According to a mean-field microkinetic model on optB88-vdW//rev-vdW-DF2 (worse than guessing on published processes), thermal ALD of NiSi on Ni/Si-terminated NiSi(111) using Ni(PF₃)₄ and then SiH₃Cl (doses: 10 Pa for 2 s then 100 Pa for 10 s, with 5 s purges) (remark: this model missed its lab check; no growth of NiSi; that may be false, as this functional puts deposition too far uphill) has a net areal density of Si atoms added per cycle at 300 °C of 0.0091 atoms/nm².
At the level of a mean-field microkinetic model on optB88-vdW//rev-vdW-DF2 (worse than guessing on published processes), thermal ALD of ZrSi2 on Si-terminated ZrSi2(021) (axes c < a < b) from Zr(CH3O)(MeCp)2(CH3), then SiHCl3, then H2 (doses: 10 Pa for 2 s then 100 Pa for 10 s then 100 Pa for 10 s, with 5 s purges) (remark: this model missed its lab check; the model has no sink for the precursor's carbon, so any that stays limits growth; some by-products' volatility is assumed; saturation is unsure, as dense layers rebuild the surface; etching, with solid ZrO2 favoured; that may be false, as this functional puts deposition too far uphill) shows a net areal density of Si atoms added per cycle at 300 °C of -0.46 atoms/nm², a net areal density of Zr atoms added per cycle at 300 °C of -0.23 atoms/nm², a net areal density of Si atoms added per cycle at 400 °C of -2.6 atoms/nm² and a net areal density of Zr atoms added per cycle at 400 °C of -1.3 atoms/nm².
According to a mean-field microkinetic model on r2SCAN+rVV10//rev-vdW-DF2 (worse than guessing on published processes), thermal atomic layer deposition of Ti₅Si₃ on the Si/Ti-terminated Ti₅Si₃(0001) surface using Ti(CH₃CH(CH₃)O)_4 followed by Si₂H₆ (doses: 10 Pa for 2 s then 100 Pa for 10 s, with 5 s purges) (remark: this model missed its lab check; the model has no sink for the precursor's carbon, so any that stays limits growth; no growth of Ti5Si3, with solid SiO2 favoured; that may be false, as this functional puts deposition too far uphill; not yet steady) has a net areal density of Si atoms added per cycle at 200 °C of 0.0063 atoms/nm² and a net areal density of Ti atoms added per cycle at 200 °C of 0.00 atoms/nm².
At the level of a mean-field microkinetic model on rev-vdW-DF2 (worse than guessing on published processes), thermally activated (plasma-free) ALD of WSi₂ on tetragonal WSi₂(112) with Si termination, exposures in the order W(C₆H₆)₂, SiH₄, H₂ (doses: 10 Pa for 2 s then 100 Pa for 10 s then 100 Pa for 10 s, with 5 s purges) (remark: this model missed its lab check; the model has no sink for the precursor's carbon, so any that stays limits growth; saturation is unsure, as dense layers rebuild the surface; no growth of WSi2, with solid SiC favoured; that may be false, as this functional puts deposition too far uphill) shows a net areal density of Si atoms added per cycle at 300 °C of 0.019 atoms/nm² and a net areal density of W atoms added per cycle at 300 °C of 0.0096 atoms/nm².